| compound | symmetry | system | functional | remark | result |
|---|---|---|---|---|---|
| KTlBr₂ | R3̄m | interstitial H atom (Hᵢ) | the study of a defect (r2SCAN+rVV10, against HSE06's band edges, with one trapped carrier's self-interaction removed) | - | defect formation energy E_f (E_F at midgap, most favorable chemical potentials) 2.39 eV |
| cadmium-doped AlSb with a dopant concentration of 10^20.45 cm⁻³, grown at 700 °C and anion share 0.75 | - | - | Our DFT code (r2SCAN) | - | log₁₀ of the valence-band hole concentration in cm⁻³ 20.43; log10 dopant solubility [cm^-3] 19.92; dopant chemical potential relative to saturation 0.256 eV |
| Ta₃O₄F₇ | C2/m | - | r2SCAN+rVV10 | - | ρ 6.42 g/cm^3; E_compound − E_competing phases 74 meV/atom; E_coh per atom 6.37 eV per atom |
| Ni31Ge5Si7 | P321 | - | DFT-PBEsol | - | calculated E_gap 0.0 eV |
| Si: silicon with 1 N and 2 Si added, structure b1c97a | - | - | Our DFT code (PBEsol) | - | energy change from the start -0.33 eV |
| CsPt2Si | R-3m | (0001) surface | DFT-PBE | - | surface energy σ 0.3 J/m^2 |
| PbBiSbO₆ | P312 | - | r2SCAN+rVV10 | - | formation energy from the elements -1.4 eV per atom |
| RhSnTe₂ | R3̄m | - | DFT (r2SCAN) | - | calculated E_gap 0.0 eV |
| TiV2Ru5Ge2 | P4/nmm | - | DFT (r2SCAN) | - | formation energy from the elements -0.5 eV per atom |
| Ce₂Os | I4/mmm | - | DFT-PBE | - | calculated E_gap 0.0 eV |
| Ac | Fm-3m | no spin | DFT (r2SCAN) | - | formation energy from the elements 0.0 eV per atom |
| HfO2: monoclinic HfO2 with 2 O added, in charge state −2, structure b8ed65 | - | - | Our DFT code (PBEsol) | - | energy change from the start -0.26 eV |
| HfNbS | P4/nmm | - | r2SCAN+rVV10 | - | ρ 9.40 g/cm^3; E_compound − E_competing phases 57 meV/atom; E_coh per atom 6.61 eV per atom; density of states at the Fermi level 0.47 per eV per atom |
| EuF₃ (europium(III) fluoride) | P6₃/mmc | - | DFT (r2SCAN) | the magnetic order is undecided | E(lowest non-FM order) − E(FM) 1 meV per magnetic atom |
| CaAuAl₂ | Cmcm | - | DFT (r2SCAN) | - | volume 20 Å³/atom |
| La₂C₂Te | P2₁/c | - | r2SCAN+rVV10 | - | formation energy from the elements -1.0 eV per atom |
| GaSb grown in a hydrogen ambient (10^−3 bar, 675 °C, anion share 0.85) with Zn at a doping level of 10^20.03 cm⁻³ and given a post-growth anneal at 400 °C | - | - | VASP (PBEsol with hybrid band edges) | - | log₁₀ of the valence-band hole concentration in cm⁻³ 20.03; acceptor transition level relative to the VBM 0.0107 eV; dopant chemical potential relative to saturation -0.241 eV |
| Cs₈BiTe | P4mm | - | rev-vdW-DF2 | - | ρ 3.22 g/cm^3; density of states at the Fermi level 0.463 per eV per atom |
| Hg4OF6 | P63mc | - | DFT (r2SCAN) | - | ρ 9.81 g/cm^3; E_compound − E_competing phases -1 meV/atom; E_coh per atom 2.31 eV per atom |
| (101̄2)-oriented BaPt surface | P6₃/mmc | - | DFT-PBE | - | work function Φ 2.5 eV |
| (111)-oriented fluorite-type rhodium dihydride surface | - | - | r2SCAN+rVV10 | - | surface energy σ 1.1 J/m^2 |
| Cs₃(HF₂)₂I | Amm2 | - | DFT (r2SCAN) | - | r2SCAN electronic dielectric constant 2.50 |
| Al₂₃O₂₇N₅ | R3m | - | DFT (r2SCAN) | - | magnetic moment 0.0 Bohr magnetons per atom |
| LiTl2InCl6 | I4/m | - | r2SCAN+rVV10, with polar phonons by Feynman's polaron | - | electron large-polaron effective mass 2.582 m_0 |
| WOSe₂ | Cmme | - | r2SCAN+rVV10 | - | magnetic moment 0.0 Bohr magnetons per atom |
| GdNpO₄ | P4/mmm | - | DFT (r2SCAN) | - | volume 13 Å³/atom |
| Na2PtH6 | Fm-3m | - | hybrid DFT (HSE06) | - | calculated min. direct gap 5.45 eV |
| MoTe₂ grown in a hydrogen ambient (10^−4 bar, 800 °C, anion share 0.6) with Nb at a doping level of 10^20.35 cm⁻³ and given a post-growth anneal at 675 °C | - | - | HSE06 defect energies with mass action | - | log₁₀ of the valence-band hole concentration in cm⁻³ 19.97; log10 dopant solubility [cm^-3] 21.03; dopant chemical potential relative to saturation -0.341 eV |
| (110)-oriented LaIrGe₂ surface | Cmcm | - | PET-MAD | - | machine learning force field (MLFF) energy of nondissociative CH₄ adsorption at MLFF-relaxed geometries -0.27 eV |
| Ti₂Hg₂O | P3̄m1 | - | DFT (r2SCAN) | - | volume 16 Å³/atom |
| CsPd₃Bi₂ | R3̄m | - | r2SCAN+rVV10 | - | ρ 8.61 g/cm^3; E_compound − E_competing phases 67 meV/atom; E_coh per atom 3.51 eV per atom; density of states at the Fermi level 0.57 per eV per atom |
| NbMoO₅Cl | P2₁/m | - | r2SCAN+rVV10 | - | magnetic moment 0.0 Bohr magnetons per atom |